First-principles data

HSE predicts that SrB2Se6 [Cmce, no. 64] has a computed Eg of 2.4 eV.